First-principles data

Calculations on TiMnCo4 in F-43m, no. 216 (-1.5% (001) biaxial strain) with AM05 yield an electronic DOS in a window of about ±0.2 eV centered on the Fermi energy of 1.206 states/eV per atom, a degree of spin polarisation around EF of -35.32 % and a max. atomic spin moment ms of 3.132 Bohr magnetons.
With r2SCAN meta-GGA, we obtain for BaSrPb2S4 in P2/m, no. 10 a Voigt–Reuss–Hill shear modulus of 29.18 GPa, a Hill-averaged Young's modulus of 73.93 GPa, a Hill-averaged Poisson ratio of 0.267, a longitudinal sound speed in the polycrystalline material of 4.057 km s⁻¹ and a S-wave velocity of the polycrystalline material of 2.288 km s⁻¹.